DFT results

| Crystal | Case | Functional | Remark | Result |
|---|---|---|---|---|
| bare Ru(0001) | TiBr4 adsorbed on a full inhibitor layer of butanethiol (bound by BuSH → C4H9S* + ½ H2; 5.7 per nm²), less one molecule per cell,, 1.57 nm² cell | r2SCAN+rVV10 | not checked against measurements; it binds more strongly between the inhibitors; the adsorbed precursor is ionized, so this holds only at about one per cell | molecular E_ads, negative for exothermic adsorption -1.10 eV |
| clean (110) surface of tungsten | reaction C9H13O3Si* + H2 → SiPh(OMe)3 + H* at a full inhibitor layer of trimethoxy(phenyl)silane (bound by SiPh(OMe)3 → SiC9H13O3* + ½ H2; 1.3 per nm²), 1.48 nm² slab cell, gas phase at 10 Pa | transition-state theory on r2SCAN+rVV10 | this method missed its lab check on layers' densities and losses; some of the layer's molecules broke further as it was packed; the loss may only thin the layer | lg(r_net / s⁻¹) per site, competing pathways excluded, T = 150 °C -26.4; lg(r_net / s⁻¹) per site, competing pathways excluded, T = 250 °C -17.0; lg(r_net / s⁻¹) per site, competing pathways excluded, T = 350 °C -11.0; lg(r_net / s⁻¹) per site, competing pathways excluded, T = 450 °C -7.6 |
| clean (100) surface of copper | reaction HfCp(NMe2)3 → Hf(C5H5)(NMe2)2* + NMe2* (HfCp(NMe2)3 = (cyclopentadienyl)tris(dimethylamido)hafnium), 1.01 nm² slab cell, gas phase at 10 Pa | transition-state theory on r2SCAN+rVV10 | this method missed its lab check on sticking probabilities; crowded by its periodic images; the adsorbed molecule has a nearly broken bond; the product can fall back, so it assumes a further step that takes 1 s | lg(r_net / s⁻¹) per site, competing pathways excluded, T = 150 °C 0.1; lg(r_net / s⁻¹) per site, competing pathways excluded, T = 250 °C -0.2; lg(r_net / s⁻¹) per site, competing pathways excluded, T = 350 °C -0.7; lg(r_net / s⁻¹) per site, competing pathways excluded, T = 450 °C -2.7 |
| amorphous HfO2 with 6.7 OH per nm² | reaction MoO2Cl2 → MoO2Cl* + Cl* at a full inhibitor layer of acetylacetone (enol) (bound by Hacac + OH* → C5H7O2* + H2O; 3.3 per nm²), less one molecule per cell,, 1.19 nm² cell | r2SCAN+rVV10 | not checked against measurements; one patch of a glass that a learned potential made; the inhibitors move aside, over an unknown barrier; the top may be a constrained point on the way into the layer; the top of the way in, as none of the reaction's own was located | transition-state energy relative to the separated reactants -0.28 eV; ΔETS, inhibited minus uninhibited surface, each at its best site 1.46 eV |
| clean (0001) surface of cobalt | H2O adsorbed on a full inhibitor layer of acetic acid (bound by AcOH → C2H3O2* + ½ H2; 6.8 per nm²), 1.47 nm² of surface per supercell | transition-state theory on r2SCAN+rVV10 | this method missed its lab check on layers' densities and losses | Arrhenius activation energy for molecular desorption (250 °C) 0.54 eV; lg(A/s⁻¹) for desorption of the undissociated molecule, T = 250 °C 16.5; log10 of the molecular desorption rate constant in s⁻¹ at 150 °C 10.1; log10 of the molecular desorption rate constant in s⁻¹ at 250 °C 11.3; log10 of the molecular desorption rate constant in s⁻¹ at 350 °C 12.1; log10 of the molecular desorption rate constant in s⁻¹ at 450 °C 12.7 |
| TiN (100), bare | reaction C2H2N3* + H2 → triazole + H* at a full inhibitor layer of 1,2,4-triazole (bound by triazole → C2H2N3* + ½ H2; 5.6 per nm²), 1.78 nm² slab cell, gas phase at 10 Pa | transition-state theory on r2SCAN+rVV10 | this method missed its lab check on layers' densities and losses | Ea for desorption of the gaseous product (Arrhenius, 250 °C) 1.20 eV; log10 A (s⁻¹) for desorption of the gaseous product at 250 °C 18.4; log10 k_des (k_des in s⁻¹) for the gaseous product at 250 °C 6.8 |
| methylated amorphous SiO2 (a model of SiOCH), with 2.8 Si-CH3 and 1.4 OH per nm² | reaction CCTBA → Co2(CO)5(C6H10)* + CO (CCTBA = dicobalt hexacarbonyl tert-butylacetylene) at a full inhibitor layer of (dimethylamino)trimethylsilane (bound by SiMe3(NMe2) + H* → SiC3H9* + C2H7N; 0.7 per nm²), 1.45 nm² cell, gas at 10 Pa | transition-state theory on ωB97M-V//r2SCAN+rVV10 | not checked against measurements; its electronic state is in doubt; one patch of a glass that a learned potential made; the slab may have a lower form; with estimated vibrations | lg(r_net / s⁻¹) per site, competing pathways excluded, T = 150 °C -19.1; lg(r_net / s⁻¹) per site, competing pathways excluded, T = 250 °C -16.2; lg(r_net / s⁻¹) per site, competing pathways excluded, T = 350 °C -14.1 |
| a-Si3N4 surface bearing 4.3 NH2 groups and 4.3 NH groups per nm² | tetrakis(dimethylamido)hafnium adsorbed on a full inhibitor layer of (3-aminopropyl)triethoxysilane (bound by APTES → SiC9H22NO3* + H*; 1.7 per nm²), less one molecule per cell,, 1.16 nm² slab cell, gas phase at 10 Pa | transition-state theory on r2SCAN+rVV10 | not checked against measurements; one patch of a glass that a learned potential made; the slab has a lower form; with estimated vibrations | log₁₀ of the equilibrium fractional surface coverage of the undissociated molecule at 250 °C, reactions excluded -11.2 |
| Si(100)-(2×1), with one NH2 and one H on each dimer, and every NH2 on the same side of the row | tricarbonyl(2,3-dimethylbutadiene)ruthenium adsorbed, 1.18 nm² cell | HSE06-D3(BJ)//r2SCAN+rVV10 | not checked against measurements | molecular E_ads, negative for exothermic adsorption -0.68 eV |
| bare Ir(111) | reaction MoCl5 → MoCl4* + Cl* at a full inhibitor layer of aniline (bound by aniline → aniline*; 1.3 per nm²), less one molecule per cell,, 1.59 nm² cell | r2SCAN+rVV10 | not checked against measurements | transition-state energy relative to the separated reactants -4.06 eV; Ea from the adsorbed state 0.31 eV; ΔETS, inhibited minus uninhibited surface, each at its best site -0.04 eV; reaction energy from the separated reactants to the adsorbed products -4.36 eV |
| bare Mo(110) | reaction MoO2Cl2 → MoO2Cl* + Cl* at a full inhibitor layer of benzenethiol (bound by PhSH → C6H5S* + ½ H2; 2.0 per nm²), 1.54 nm² cell | rev-vdW-DF2//r2SCAN+rVV10 | not checked against measurements; the inhibitors move aside, over an unknown barrier | transition-state energy relative to the separated reactants -1.58 eV; Ea from the adsorbed state 0.39 eV; reaction energy from the separated reactants to the adsorbed products -2.82 eV |
| amorphous MoO3 with 4.1 OH per nm² (a model of molybdenum's native oxide) | reaction O-H* + Ru(EtCp)2 → O-Ru(EtCp)* + EtCpH (Ru(EtCp)2 = bis(ethylcyclopentadienyl)ruthenium) at a full inhibitor layer of butanethiol (bound by BuSH + OH* → C4H9S* + H2O; 4.1 per nm²), less one molecule per cell,, 1.46 nm² cell, gas at 10 Pa | transition-state theory on r2SCAN+rVV10 | not checked against measurements; a spectator ligand has slipped on or left its metal; from a constrained structure, not a true saddle; its electronic state is in doubt; one patch of a glass that a learned potential made; other bonds change too; with estimated vibrations | lg(r_net / s⁻¹) per site, competing pathways excluded, T = 150 °C -12.8; lg(r_net / s⁻¹) per site, competing pathways excluded, T = 250 °C -10.6; lg(r_net / s⁻¹) per site, competing pathways excluded, T = 350 °C -9.0 |